Computed values

At the DFT (PBEsol) level, ilmenite-type zinc metagermanate (10-11) (space group #148) (film 8.2 angstroms in thickness) shows an IP of 7.19 eV.

At the r2SCAN+D3(BJ)-ATM level, orthorhombic Rb3Li2I5 (010) (space group #71) (film 6.1 angstroms in thickness) shows an IP of 5.70 eV.

At the r2SCAN meta-GGA level, tetragonal In2AlAsSb2 (100) (space group #119) (film 8.8 angstroms in thickness) shows an IP of 4.92 eV.

According to r2SCAN+D3(BJ), monoclinic K3BP2 (110) (space group #15) (film 12.3 angstroms in thickness) has an IP of 2.92 eV.

According to HSE12s, trigonal RbKAg2Te2 (11-20) (space group #164) (film 7.1 angstroms in thickness) has an IP of 4.95 eV.

At the HSE06 hybrid DFT level, rhombohedral KTlO2 (11-20) (space group #166) (film 3.4 angstroms in thickness) shows an IP of 5.27 eV.

According to HSE12, the (110) surface of cubic PbSe2 (lead diselenide) (space group #205) (film 10.1 angstroms in thickness) has an IP of 4.80 eV.

According to N12-SX, orthorhombic InAlAsSb (110) (space group #31) (film 3.7 angstroms in thickness) has an IP of 5.45 eV.

At the r2SCAN+D4 level, orthorhombic InGaNAs (110) (space group #26) (film 9.9 angstroms in thickness) shows an IP of 5.34 eV.

According to SOGGA, rhombohedral NaCd4As3 (11-20) (space group #166) (film 8.9 angstroms in thickness) has an IP of 4.34 eV.

According to DFT-LDA, cubic magnesium silicide (111) (film 3.7 angstroms in thickness) has an IP of 3.80 eV.

At the vdW-DF-cx level, monoclinic BaAg2SiSe2Te2 (100) (space group #5) (film 3.7 angstroms in thickness) shows an IP of 5.16 eV.

At the BLYP level, the (010) surface of Sr2InReO6 (space group P21/c) (8.6 Å film) shows an IP of 3.30 eV.

At the HSE06 hybrid DFT level, perovskite InCrO3 (001) (film 5.2 angstroms in thickness) (remark: not the ground state) shows an IP of 6.33 eV.

According to HSE06 hybrid DFT, monoclinic Ga3Al2P5 (100) (space group #5) (film 12.9 angstroms in thickness) has an IP of 5.22 eV.

At the HISS level, the (001) surface of orthorhombic Sr2SiO4 (strontium orthosilicate) (space group #70) (film 12.9 angstroms in thickness) shows an IP of 7.45 eV.

At the HSE06 hybrid DFT level, a 2D sheet of CoC4N2H4Cl2 shows an IP of 6.62 eV.

According to DFT (PBEsol), monoclinic BaPdO3 (110) (space group #12) (film 9.7 angstroms in thickness) has an IP of 3.84 eV.

According to r2SCAN+rVV10, a 2D sheet of monoclinic Pd2SeS3 (space group #7) (2-layer) has an IP of 5.20 eV.

According to r2SCAN+D3(BJ), tetragonal TaAsO5 (100) (space group #85) (film 6.6 angstroms in thickness) has an IP of 8.51 eV.

According to mBEEF, the (001) surface of Ba5P4 (space group Cmce) (12.5 Å film) has an IP of 2.17 eV.

According to vdW-DF-C09, tetragonal CsRb4Br5 (110) (space group #139) (film 10.4 angstroms in thickness) has an IP of 5.53 eV.

According to DFT (PBEsol), orthorhombic Ca2ZrO4 (010) (space group #55) (film 9.8 angstroms in thickness) has an IP of 5.08 eV.

According to HSE06 hybrid DFT, monoclinic Gd2SCl4 (001) (space group #15) (film 10.3 angstroms in thickness) has an IP of 8.33 eV.